r2SCAN+rVV10 run on amorphous Ge34S36Te30 (remark: a learned potential made the glass) finished: optical relative permittivity ε_opt = 8.84, static relative permittivity = 14.4
r2SCAN+rVV10 run on amorphous Si44Ca40Al16 oxide (remark: a learned potential made the glass) finished: optical relative permittivity ε_opt = 2.61, static relative permittivity = 8.24